TM gives NiAs-type TiSe in P63/mmc a DOS within ~0.4 eV of EF of 0.667 states/eV per atom.
HSE12 predicts that the La(Ti) defect (site 3 of 3) in Ba2O13Ti6 in C2/m, #12 (substitution level 1/12) has a DOS within ~0.4 eV of EF of 0.061 states/eV per atom.
DFT-HSE06 gives GaSc4SeTe2 in P2/m, #10 a DOS within ~0.4 eV of EF of 0.303 states/eV per atom.
DFT-r2SCAN gives the Te(Se) defect (6-fold site) in Sc6Se8Zr in I4/mmm, #139 (substitution level 1/16) a DOS within ~0.4 eV of EF of 0.555 states/eV per atom.
DFT-HSE06 gives Co7Ge6Zr4 in Im-3m, #229 a DOS within ~0.4 eV of EF of 0.453 states/eV per atom.
WC gives the V(Ag)⁰ defect (site 3 of 4) in Ag9Al2Sn in P4/mmm, #123 (calculated in a cell of 24 atoms) a DOS within ~0.4 eV of EF of 0.322 states/eV per atom.
DFT-HSE06 gives AsPt5Zn in P4/mmm, #123 a DOS within ~0.4 eV of EF of 0.333 states/eV per atom.
DFT-PBEsol predicts that a neutral In-on-Te antisite in In7Te in Fm-3m (32-atom cell) has a DOS within ~0.4 eV of EF of 0.438 states/eV per atom.